Simulation summary

- Ga3MgBa (I-4m2, no. 119): MACE-MPA-0 (machine-learned potential) bulk modulus 40 GPa
- CdAgLiSiSe3Te (P1, no. 1): optB88-vdW hole effective mass (harmonic mean over directions) 0.877 m_0
- CdIn2GeO6 (R3): MACE-MPA-0 (machine-learned potential) minimum optical phonon frequency ω_min at the Γ point (imaginary modes negative) 92.61 cm-1
- InSiTe3 (P-31m, no. 162), -2.4% uniaxial strain along [1-100]: vdW-DF2 minimum optical phonon frequency ω_min at the Γ point (imaginary modes negative) 31.11 cm-1